At the rev-vdW-DF2 level, Ni(tmeda)(CH3)Cl adsorbed on Al-terminated NiAl(100) (tmeda: tetramethylethylenediamine) (remark: a bond is so stretched that an adsorbate may be little more than its pieces) shows a closest Ni(ads)–Al(surf) contact of 2.39 Å, a closest C(ads)–Al(surf) contact of 2.04 Å, a closest Cl(ads)–Al(surf) contact of 2.24 Å, an intra-adsorbate Ni–N bond length of 2.30 Å, a largest C-N bond length inside the adsorbate of 1.50 Å and an intra-adsorbate C–C bond length of 1.53 Å.